Calculated properties

At the the study of adsorption in HSE06+D4 (starting from r2SCAN's structures) level, the (001) surface of BaCrN2 [P4/nmm] shows an adsorption energy of H by HSE06+D4 of 0.14 eV, an adsorption energy of Cl by HSE06+D4 of -2.45 eV and an adsorption energy of H less that of Cl by HSE06+D4 of 2.60 eV. According to rev-vdW-DF2, Bi₃Te₄ [R3̄m] has an elongation of the equilibrium shape of 1, a flatness of the equilibrium shape of 2, a share of the equilibrium shape on its main form of face of 35 %, a mean surface energy of the equilibrium shape of 0.31 J/m², a formation energy of a 5 nm particle of -0.071 eV per atom and a sphericity of the equilibrium shape of 0.87. At the r2SCAN+rVV10 level, Zn₄TeS₃ [P4̄3m] shows a density of 4.71 g/cm³, an energy above competing phases of 54 meV/atom and a cohesive energy of 3.12 eV/atom. According to r²SCAN, Sn at infinite dilution in Co₃NiSi₈ [Pm3̄m] has a heat of solution of Sn of 1.49 eV, a heat of solution of Sn at saturation of 1.49 eV and a change of volume by one atom of Sn of 10.4 Å³. According to r2SCAN+rVV10, SrGeSe₂ [P2₁/c] has a shear modulus of 14 GPa and a Young's modulus of 36 GPa. At the r²SCAN level, a Ti₄VSi₃(101) slab [I4/mcm] shows a surface energy of 2.31 J/m2. According to HSE, Na₂MnF₈ [Pnma] has a theoretical least direct gap of 2.12 eV. At the r²SCAN level, the (111) surface of CaNbO4 [P21/c] shows a surface energy of 0.78 J/m2. At the r²SCAN level, Mg₂HgTe₃ [I4̄m2] shows a shear modulus of 14 GPa and a Young's modulus of 36 GPa. At the r²SCAN level, Pb₁₆PdTi₁₅O₄₈ [I4mm] shows a bulk modulus of 78 GPa. At the r2SCAN+rVV10 level, NbSe5 [P-1] shows a density of 5.41 g/cm³, an energy above competing phases of 134 meV/atom and a cohesive energy of 3.79 eV/atom. According to r²SCAN, a Mg₂AgAl(331) slab [Fm3̄m] has a surface energy of 0.78 J/m2. At the a learned potential, quasi-harmonic to first order, on a structure that the potential relaxed and DFT didn't level, YTaB₄ [P6/mmm] shows a thermal expansion along c at 300 K by a learned potential of 7.2 10⁻⁶/K. According to r²SCAN, HfNiGa [P6̄2m] has a volume of 15.2 Å³/atom. According to r²SCAN, the (201) surface of Hf2TiSi2 [P4/mbm] (remark: on (201), O next to Hf and Ti, H to Hf and Si) has a barrier to splitting adsorbed H2O in r2SCAN of 0.28 eV and a transition-state energy for splitting H2O in r2SCAN of -0.639 eV. At the r²SCAN level, a Ho₂Nb₃Si₄(100) slab [P2₁/c] shows a surface energy of 1.74 J/m2.